Calculated properties

formation of acac* and O* from CH$_3$C(O)$_2$CHC(CH$_3$)O* on the (211) surface of Rh, acac: acetylacetonate
functional: harmonic transition-state theory on optB88-vdW//rev-vdW-DF2
remark: the same calculation in rev-vdW-DF2 missed its lab check on barriers
log10 k$_{fwd}$ (s⁻¹) at 200 °C: 9.6
log10 k$_{fwd}$ (s⁻¹) at 300 °C: 10.2
log10 k$_{fwd}$ (s⁻¹) at 400 °C: 10.7
300 °C reverse rate constant per site at unit coverages, log10(k/s⁻¹): 0.4

bare monoclinic HfO2(-111), ordered monolayer of the phosphonic acid C18H39O3P (R-PO(OH)2 → RPO3H* + H*, R = octadecyl, H* on a surface anion), 2.29 molecules per nm², 1 per cell
functional: optB88-vdW on rev-vdW-DF2 geometries
remark: not checked against measurements; protons moved, so the layer isn't quite the equation's product
grafting energy per molecule from the vapour onto the ungrafted surface (favourable when negative): -5.62 eV

a-In-Ga-O (cation ratio In:Ga = 1:5), O atom (bonded to 3 Ga at 1.89 to 1.97 Å), defect-free, melt-quenched sample 1
functional: r²SCAN
remark: such values missed their lab check; a learned potential made the glass
¹⁷O NMR quadrupolar coupling parameter C_Q: 7.23 MHz
EFG asymmetry parameter η: 0.21

amorphous In-Ga-Zn oxide (In:Ga:Zn = 1:1:2), O atom (neighbours Zn at 1.92 Å (which has 4 O), Zn at 1.96 Å (3 O), In at 2.17 Å (5 O), In at 2.29 Å (6 O); 3.41 Å from the defect) at an O vacancy holding one H (charge -1; as H on metal; the missing O was bonded to 1 In, 1 Ga and 2 Zn; nearest metals Zn at 1.9 Å, Zn at 1.9 Å, In at 2.5 Å, Ga at 2.9 Å and In at 3.4 Å)
functional: LAK ΔSCF on r2SCAN geometries
remark: not checked against measurements; a learned potential made the glass; it may ionize in a larger cell; metals trap two of the electrons, and in HSE06 such forms are almost never as stable as charge +1; includes a lasting rearrangement of the glass; without the cell's charged background, about 0.2 eV higher per unit of positive charge
oxygen 1s core-level binding energy minus its mean value in the film without defects: -0.43 eV

β-silicon nitride, Ta$_\text{Si}$ defect, net magnetization 1 μB (q = -2), 0 μB (q = -3)
functional: HSE
total mass-weighted distortion ΔQ (-2/-3): 6.25 amu^½ Å
maximum atomic displacement between charge states -2 and -3: 0.80 Å

H interstitial in 1:1:4 (In:Ga:Zn) amorphous In-Ga-Zn oxide, site-averaged, E$_F$ at the CBM, relative to ½H$_2$
functional: HSE06 (relaxed in HSE06)
remark: a learned potential made the glass; not checked against measurements; some of its traps are shallow in r2SCAN, and may ionise in a larger cell
charged-state formation energy (q = -1): 0.53 eV

5-layer stack of BN in Ab Bc Ca Ab Ba stacking, stacking listed bottom to top, anions in uppercase
functional: optB86b-vdW
remark: not checked against measurements
lattice constant (fixed at the monolayer value): 2.510 Å
areal binding energy per interlayer interface: 25.47 meV/Å²
dipole potential step (upper vacuum relative to lower vacuum): 435.4 mV
out-of-plane polarization P_2D (positive upward): 3.855 pC/m

HZO (Pc), Ag$_\text{i}$ defect, atomically ordered alloy, minimum-energy site along the migration pathway
functional: GGA-PBEsol
remark: a rival form or path lies close; not checked against measurements
relaxation volume in charge state +1 with the Fermi level at the valence band maximum: 16.0 Å³
relaxation volume in charge state +1 with the Fermi level at the conduction band minimum: 18.2 Å³